## gas-phase dissociative ionization e⁻ + YCl3(SMe2) → YCl3 + Me2S⁺ + 2 e⁻
B2GP-PLYP-D3(BJ)//ωB97X-D3(BJ) results
remark: not checked against measurements
0 K thermochemical threshold energy: 9.91 eV

## dissociative attachment process e + SiClBrI → Br + SiClI⁻ in the gas phase
CCSD(T)//ωB97X-D3(BJ) results
remark: not checked against measurements
0 K thermochemical threshold energy: 0.63 eV

## dissociative attachment process e + AsCl3 → Cl + AsCl2⁻ in the gas phase
r2SCAN-D4//ωB97X-D3(BJ) results
remark: not checked against measurements; a ground state's spin is unsure
0 K thermochemical threshold energy: 1.56 eV

## gas-phase dissociative ionization e⁻ + ZnMe2(thf) → ZnMe2 + THF⁺ + 2 e⁻, thf: tetrahydrofuran
r2SCAN-D4//ωB97X-D3(BJ) results
remark: not checked against measurements
0 K thermochemical threshold energy: 9.20 eV

## gas-phase dissociative ionization e⁻ + C6H5Cl → Ph + Cl⁺ + 2 e⁻, parent molecule: chlorobenzene
CCSD(T)//ωB97X-D3(BJ) results
0 K thermochemical threshold energy: 17.02 eV

## F⁺ fragment ion production via e⁻ + CH2FCF3 → CH2FCF2 + F⁺ + 2e⁻ in the gas phase, parent molecule: 1,1,1,2-tetrafluoroethane
CCSD(T)//ωB97X-D3(BJ) results
0 K thermochemical threshold energy: 22.72 eV

## electron-impact ion-pair formation from gas-phase InCl(OH2) giving In(OH2)⁺ and Cl⁻
CCSD(T)//ωB97X-D3(BJ) results
remark: not checked against measurements
0 K thermochemical threshold energy: 6.09 eV

## gas-phase ion-pair formation e⁻ + Ti(C5Me5)(OMe) → Ti(OMe)⁺ + C5Me5⁻ + e⁻
ωB97M-V//ωB97X-D3(BJ) results
remark: not checked against measurements
0 K thermochemical threshold energy: 9.10 eV

## the gas-phase dissociative ionization e⁻ + SiFCl2Br → SiFClBr + Cl⁺ + 2 e⁻
B2GP-PLYP-D3(BJ)//ωB97X-D3(BJ) results
remark: not checked against measurements
0 K thermochemical threshold energy: 17.55 eV

## gas-phase dissociative electron attachment e⁻ + Sn(nBu)Cl2 → SnCl2⁻ + nBu
PBE0-D3(BJ)//ωB97X-D3(BJ) results
remark: not checked against measurements
0 K thermochemical threshold energy: -0.69 eV

## gas-phase ion-pair formation e⁻ + CuCp(PH3) → CuCp⁻ + PH3⁺ + e⁻
r2SCAN-D4//ωB97X-D3(BJ) results
remark: not checked against measurements; a structure keeps a stray imaginary mode
0 K thermochemical threshold energy: 10.79 eV

## gas-phase dissociative electron attachment e⁻ + TiCpCl2 → TiCpCl⁻ + Cl
r2SCAN-D4//ωB97X-D3(BJ) results
remark: not checked against measurements; a ground state's spin is unsure
0 K thermochemical threshold energy: 3.86 eV